Simulation summary

r2SCAN+U gives the (100) surface of TlYNi2O7 (Imma) (no spin) an ionization potential (IP) of 5.31 eV.
DFT-r2SCAN gives LaZn3Si (I4mm) (spin-orbit: if heavy) a line resistivity at 8 nm linewidth and 300 K (square cross-section, r2SCAN with any spin-orbit coupling correction) of 42.9 μΩ cm.
r2SCAN+U predicts that HgNiMn2O6 (R-3) has a calculated lowest direct bandgap of 1.98 eV.
DFT-r2SCAN predicts that B2 MgAg (Pm-3m) has a room-temperature resistivity of 3.7 μΩ cm. In experiments on MgAg (Pm-3m), the resistivity is 4.873 μΩ cm.